Computed values

r2SCAN gives Nd3TaO7 [C2221] a CBM effective mass of 1.50 m_0.
r2SCAN predicts that FrBeF3 [Pnma, No. 62] has a CBM effective mass of 0.46 m_0.
r2SCAN+rVV10 gives KNa3Al4Se6 [C2/m, No. 12] a CBM effective mass of 0.54 m_0.
r2SCAN predicts that Li3Sc2NpS6 [C2/m, No. 12] has a CBM effective mass of 0.66 m_0.
r2SCAN predicts that Bi2ZnF8 [C2/m, No. 12] has a CBM effective mass of 1.30 m_0.
r2SCAN+rVV10 gives Cs2Se2S [Cmc21, No. 36] a CBM effective mass of 0.60 m_0.
r2SCAN predicts that GdTaO4 [P2/c, No. 13] has a CBM effective mass of 2.40 m_0.
r2SCAN gives AgAsO3 [R-3, No. 148] a CBM effective mass of 0.29 m_0.
r2SCAN+U+rVV10 predicts that KAgFe2Br8 [P-3, No. 147] has a CBM effective mass of 17.00 m_0.
r2SCAN predicts that BaGa2O4 [P6322, No. 182] has a CBM effective mass of 0.39 m_0.
r2SCAN+rVV10 gives CaAl2Si2-type BaCd2As2 a CBM effective mass of 0.14 m_0.
r2SCAN+rVV10 gives Pb3Po2Br2 [C2/m, No. 12] a CBM effective mass of 0.22 m_0.
r2SCAN+rVV10 gives Rb2HfBr4Cl2 [C2/m, No. 12] a CBM effective mass of 1.60 m_0.
r2SCAN+U gives WMoO4 [Cmmm, No. 65] a CBM effective mass of 0.61 m_0.
r2SCAN+U gives NaMn2CrF8 [Cmmm, No. 65] a CBM effective mass of 2.40 m_0.
r2SCAN+U predicts that Na3FeO3 [P21/c, No. 14] has a CBM effective mass of 0.57 m_0.
r2SCAN+U gives Y2CoRhO6 [P21/c, No. 14] a CBM effective mass of 1.80 m_0.
r2SCAN gives half-Heusler YNiBi a CBM effective mass of 0.62 m_0.
r2SCAN+rVV10 predicts that TlErSe2 [R-3m, No. 166] has a CBM effective mass of 0.84 m_0.
r2SCAN+rVV10 predicts that NaPbYCl6 [P-31c, No. 163] has a CBM effective mass of 1.30 m_0.
r2SCAN+rVV10 predicts that SrCaS2 [P63/mmc] has a CBM effective mass of 0.52 m_0.
r2SCAN predicts that inverse spinel Mg2TiO4 [Imma, No. 74] has a CBM effective mass of 1.80 m_0.
r2SCAN gives KY2CuS4 [Cmcm, No. 63] a CBM effective mass of 0.68 m_0.
r2SCAN+rVV10 predicts that K3GdP2 [Ibam, No. 72] has a CBM effective mass of 0.47 m_0.